Computed values

## Mn1 Te1 (#194), (11-20) biaxial strain, ε = +1%
PBEsol results
remark: doubtful
density of states within about 0.2 eV of the Fermi energy: 0.367 states/eV per atom

## Ca1 Hf1 La2 O6 (#14)
MACE-MPA-0 (machine-learned potential) results
wavenumber of the lowest-lying optical phonon at the Brillouin zone centre (negative if imaginary): 62.60 1/cm

## Cs2NaYCl6 (Fm-3m), at 0.5 GPa
revPBE results
calculated band-gap energy: 5.2 eV

## Ag1 Bi1 Cl4, atomically thin sheet, uniaxial strain of +4% parallel to the shortest primitive vector
PBEsol results
CBM effective mass: 0.52 m_e

## Cu1 Fe2 Ni1 (#8)
EAM (force field) results
bulk elastic modulus: 135 GPa

## Hf2 N4 Zr1 (#160)
PBEsol results
formation energy from the elements: -1.7 eV per atom

## Ga1 In1 Mg1 O4 (#74)
PBEsol results
theoretical density: 5.561 g/cm^3
avg. NN distance rNN: 2.024 Å
a-axis length: 6.059 Å
unit-cell parameter b: 6.200 Å
unit cell dimension c: 8.676 Å
mean In-site bond distance (CN = 6): 2.157 Å

## Ge1 Sc1 Tl1 (#216)
vdW-DF-cx results
calculated band-gap energy: 0.0 eV

## B1 P1 (#187)
GFN1-xTB (tight binding) results
bulk elastic modulus: 76 GPa
experiment: B1 P1 (F-43m): bulk modulus 173 GPa

## ordered K3Ta0.5Nb0.5O8 (#5), (001) biaxial strain, ε = -3%
PBE results
remark: doubtful
hole eff. mass (directional harmonic avg.): 4.118 m_e

## NaPt3Al (P6/mmm)
SevenNet-0 (machine-learned potential) results
formation energy from the elements: -0.6 eV per atom

## C1 O1 Pb1 Sn1 (#156)
rev-vdW-DF2 results
calculated band-gap energy: 0.0 eV

## ordered W0.5Mo0.5S2 (#187), +1% uniaxial deformation along [1-100]
PBE+D3(BJ) results
a-axis length: 3.173 Å
unit cell dimension c: 12.09 Å
theoretical density: 6.471 g/cm^3
avg. NN distance rNN: 2.403 Å
shortest center-to-vertex distance in the W coordination polyhedron: 2.407 Å
largest W–ligand distance in the first coordination shell: 2.415 Å

## Ni3 Pt1 (#12)
PBE results
V/N: 12 Å³/atom

## Ge1 Nb1 Si3 Ti1 (#21)
r²SCAN+rVV10 results
remark: doubtful: it includes the strain energy of another functional's geometry
formation energy from the elements: -0.5 eV per atom

## C1 Ge2 Si1 (#156), under 8 GPa pressure
LAK results
remark: doubtful
density of states within about 0.2 eV of the Fermi energy: 0.222 states/eV per atom

## NaLiLa2Ti4O12 (P1)
PBEsol+U results
calculated lowest direct bandgap: 2.587 eV

## Pb2SiN4 (Imma)
PBEsol results
remark: doubtful
density of states within about 0.4 eV of the Fermi energy: 0.131 states/eV per atom

## As1 B1 In1 P1 (#160)
PET-MAD-S 1.6 (machine-learned potential) results
V/N: 19 Å³/atom

## Al1 Ga1 In1 P3 (#44), (001) biaxial strain, ε = +3%
r²SCAN results
calculated band-gap energy: 1.6 eV

## ordered Mg0.5Cd0.5S0.5Se0.5 (#156), (10-10) biaxial strain, ε = -1.2%
PET-OMAD-S (machine-learned potential) results
ΔE vs. the undeformed cell: 1.506 meV atom⁻¹
average in-plane stress (tensile positive): -0.793 GPa

## Ge1 P1, atomically thin sheet, biaxial strain ε∥ = +2.25%
LDA results
E_vac − E_CBM: 4.4 eV

## N5 Sc4 Y1 (#12)
rev-vdW-DF2 results
remark: doubtful: it includes the strain energy of another functional's geometry
formation energy from the elements: -2.1 eV per atom

## Cr3 W4 (#12)
r²SCAN results
density of states within about 0.2 eV of the Fermi energy: 0.575 states/eV per atom